Computed values

Calculations on MoCoTe4 [P63/mmc, no. 194] with r2SCAN+rVV10 yield a B_0 of 46 GPa. Calculations on PdBe4B [R3m] with r²SCAN yield a B_0 of 176 GPa. With r²SCAN, we obtain for Al13Mg3O2 [P-3m1, no. 164] a B_0 of 94 GPa. Calculations on Ni2Tl2O7 [C2, no. 5] with r2SCAN+U yield a B_0 of 67 GPa. Calculations on NiHgO3 [R-3, no. 148] with r2SCAN+U yield a B_0 of 159 GPa. With r²SCAN, we obtain for PdSi12As6 [R-3, no. 148] a B_0 of 66 GPa. Calculations on Fe2CsGeAs [I4mm, no. 107] with r²SCAN yield a B_0 of 33 GPa. Calculations on SnLi2Se2Cl2 [P-3m1, no. 164] with r²SCAN yield a B_0 of 20 GPa. With r²SCAN, we obtain for FeDy2B6 [Pmma, no. 51] a B_0 of 199 GPa. With r²SCAN, we obtain for Ni6La6P16S [R3m, no. 160] a B_0 of 104 GPa. With r2SCAN+rVV10, we obtain for Zn4As8O7 [P3, no. 143] a B_0 of 30 GPa. With r²SCAN, we obtain for Co4W2Ti2CaNaGeAs5 [Pm, no. 6] a B_0 of 105 GPa. With PBEsol, we obtain for Tc2BaB2 [I4/mmm, no. 139] a B_0 of 89 GPa. With r²SCAN, we obtain for LuHfPt2SnBi [P-4m2] a B_0 of 123 GPa. With r²SCAN, we obtain for HfP2O7 [P21, no. 4] a B_0 of 67 GPa. Calculations on VCrAlB2 [Cmcm] with r²SCAN yield a B_0 of 193 GPa.